{"compound": "LaTiBN", "space_group": "P4/nmm, no. 129", "system": "using the LaRuBN cell parameters", "method": "LDA", "calculated electronic band gap [eV]": 0.0}
{"compound": "BaAgGe3", "space_group": "I4mm", "method": "rev-vdW-DF2", "softest optical mode frequency at q = 0 (negative if unstable) [cm⁻¹]": 72.93}
{"compound": "MgCuNi2C", "space_group": "P4/mmm, no. 123", "method": "MVS", "calculated electronic band gap [eV]": 0.0}
{"compound": "ScInZr2O4", "space_group": "Cmmm, no. 65", "method": "PBEsol", "volume per atom [Å³ per atom]": 13}